Computed values

r2SCAN, from the Fermi surface gives FeAl intermetallic (space group P4/mmm, No. 123) a ⟨ħω_p⟩ of 4.73 eV.
r2SCAN, from the Fermi surface predicts that ReRh (space group Pmma) has a ⟨ħω_p⟩ of 5.74 eV.
r2SCAN, from the Fermi surface gives Ta2MnAl3 (space group R-3m) a ⟨ħω_p⟩ of 2.12 eV.
r2SCAN, from the Fermi surface predicts that the titanium gold boride Ti3Au2B4 (space group P-3m1, No. 164) has a ⟨ħω_p⟩ of 2.80 eV.
r2SCAN, from the Fermi surface predicts that the barium hafnium tantalum oxide Ba2HfTaO6 (space group Fm-3m, No. 225) has a ⟨ħω_p⟩ of 3.59 eV.
r2SCAN, from the Fermi surface predicts that the nickel silicide Ni13Si3 (space group Im-3m, No. 229) has a ⟨ħω_p⟩ of 3.34 eV.